Simulation summary

[RPBE on rescaled r2SCAN geometries] CuAl2 (I4/mcm), free-standing 1.12 nm thick (101) film, 18-atomic-layer slab, Al-terminated on both sides, unrelaxed spacing of 0.34 Å to the subsurface Cu layer, ordered N adlayer of 4.3 atoms/nm² on the top surface (remark: not checked against measurements; partly reconstructed from the ideal cut; for the clean film: partly reconstructed from the ideal cut): nitrogen adsorption energy ΔE_ads per adatom (referenced to ½ N2, negative if favorable, without zero-point correction) = -0.44 eV
[RPBE on rescaled r2SCAN geometries] TaN (P-6m2), free-standing 1.3 nm thick (0001) film, 9 atomic planes, Ta termination on each side, ordered N adsorption on the top surface at 6.7 atoms nm⁻² (remark: not checked against measurements): nitrogen adsorption energy ΔE_ads per adatom (referenced to ½ N2, negative if favorable, without zero-point correction) = -2.06 eV